Computed values

crystal  symmetry  case  method  remark  result
cerussite (lead carbonate)  Pnma, #62  point defect Li_Pb  r2SCAN with HSE06 band edges  further charges may be stable  N_unpaired (q = 0) 1; N_unpaired (q = -1) 0.00
NiAs-type barium oxide  -  point defect C_O  r2SCAN with HSE06 band edges  -  N_unpaired (q = -2) 0.00
Al2SiTe  I-42d, #122  point defect Va_Te  r2SCAN+rVV10 with HSE06 band edges  -  N_unpaired (q = +2) 0.00; N_unpaired (q = +1) 1; N_unpaired (q = 0) 0.00
strontium bismuth niobate (SrBi2Nb2O9)  Cmc2_1, #36  point defect La_Sr  r2SCAN with HSE06 band edges  further charges may be stable  N_unpaired (q = +1) 0.00; N_unpaired (q = 0) 1
sulvanite VCu3S4  P-43m, #215  point defect N_S  r2SCAN with HSE06 band edges  further charges may be stable  N_unpaired (q = 0) 1; N_unpaired (q = -1) 0.00
molybdenum sulfide selenide (MoSeS)  P-3m1, #164  point defect N_Se  r2SCAN+rVV10 with HSE06 band edges  -  N_unpaired (q = 0) 1; N_unpaired (q = -1) 0.00
hafnium oxide (HfO2)  Pca2_1, #29  point defect Nb_Hf  r2SCAN with HSE06 band edges  -  N_unpaired (q = +1) 0.00; N_unpaired (q = 0) 1; N_unpaired (q = -1) 2; N_unpaired (q = -3) 0.00
YCaLiBr6  P-31c, #163  point defect Zr_Y  r2SCAN+rVV10 with HSE06 band edges  -  N_unpaired (q = +1) 0.00; N_unpaired (q = 0) 1; N_unpaired (q = -1) 2